Simulation summary

| crystal | space group | theory | E(VB) − E(VB−1) in the spin channel of the valence-band maximum [eV] |
|---|---|---|---|
| Ba3CaCo2O8 | P-3m1, no. 164 | r2SCAN+U | 0.00 |